Computed values

| Formula | Space group | System | Theory | Remark | Result | expt. |
|---|---|---|---|---|---|---|
| In6AlP7 | #119 | - | MACE-MPA-0 (machine-learned potential) | - | shear modulus (Hill average) 30.49 GPa; Young's modulus (Hill average) 80.15 GPa; elastic constant C11 121.1 GPa; elastic constant C12 34.36 GPa; elastic constant C13 59.56 GPa; elastic constant C33 97.90 GPa | - |
| W2Ni | #225 | - | r2SCAN+rVV10 | - | volume 16 Å³ per atom | - |
| LiRuN | #186 | (0001) plane strained biaxially by +2.4%, remaining dimensions unchanged | PBE0 | - | theoretical smallest direct gap 2.034 eV | - |
| InGaO3 | #155 | biaxially strained by -2.4% in the (0001) plane | HSE06@PBE | - | theoretical smallest direct gap 3.164 eV | unstrained InGaO3 (β-Ga2O3 type, C2/m): band gap 3.3 eV (approximate) |
| HfNb3S8 | C2/m | - | PBE+D3(BJ) | - | volume 19 Å³ per atom | - |
| Ga4Te2SeS | - | two-dimensional structure | LDA | doubtful | electron affinity 4.2 eV | - |
| YbNiSb | #216 | (001) plane strained biaxially by +2.4%, remaining dimensions unchanged | GGA-PBEsol | - | mean distance to the nearest neighbour 2.755 Å; shortest distance from Ni to its first shell of neighbours 2.755 Å; longest distance from Ni to its first shell of neighbours 2.755 Å | - |
| Li3As | #194 | in the unit cell of Li3P | PET-OMat-S (machine-learned potential) | - | bulk modulus 50 GPa | - |